BeHgCdS₃ (Imm2, No. 44); LDA (remark: doubtful: it includes the strain energy of another functional's geometry); formation energy per atom: -0.6 eV/atom
NaIn₄I₅ (R-3m, No. 166); r2SCAN; formation energy per atom: -0.8 eV/atom